Calculated properties

Calculations on the initial uptake of MoCl5 after the inhibitor 3-hexyne (100 Pa; a layer with a one-molecule gap in each cell wherever it stays) on bare molybdenum(110) versus amorphous HfO2, OH coverage 6.7 nm⁻² (partial pressure of the precursor: 10 Pa) with transition-state theory on r²SCAN+rVV10 (no better than guessing on published processes) (remark: this method missed its lab check on sticking probabilities; first steps on ideal surfaces, not a film's selectivity; one patch of a glass that a learned potential made; this approach missed its lab check on selectivity; uptake on HfO2 may be too high; uptake on Mo(110) may be too high) yield a log10 of the relative uptake rate on Mo(110) versus HfO2 at 250 °C of 0.0, a log10 of the relative uptake rate on Mo(110) versus HfO2 at 400 °C of 0.0 and a log10 of the relative uptake rate on Mo(110) versus HfO2 at 550 °C of 0.0.